Q: What does GGA-PBEsol give for AsInNi2O6 (space group R3, no. 146)?
A: The volume per atom is 10.2 Å3/atom.